First-principles data

## a-InGaZnO₄ (low density, 5.24 g/cc), O atom (bonded to 1 In and 2 Zn; 3.00 Å from the defect) at an O vacancy holding one H (charge +1; as H on metal; the missing O was bonded to 2 Ga and 1 Zn; nearest metals Ga at 1.8 Å, Zn at 2.0 Å, Ga at 2.7 Å, Zn at 3.1 Å and Zn at 3.6 Å)
DFT (r2SCAN) results
remark: not checked against measurements; a learned potential made the glass; without the cell's charged background, about 0.2 eV higher per unit of positive charge; with the core hole its sign may differ
initial-state oxygen 1s core-electron binding energy minus its mean value in the film without defects: 0.18 eV
initial-state O 1s core-level binding energy shift relative to the same atom in the defect-free structure: 0.21 eV